{"compound": "GdScO3(110) on hexagonal MoS2(0001)", "method": "r2SCAN+rVV10", "work of separation [J/m²]": 0.420, "shortest distance across [Å]": 2.98, "interface dipole [eV]": -0.417}
{"compound": "Li(110) on V2B3(111)", "method": "r2SCAN+rVV10", "work of separation [J/m²]": 2.33, "shortest distance across [Å]": 2.17, "contact potential [eV]": -1.66}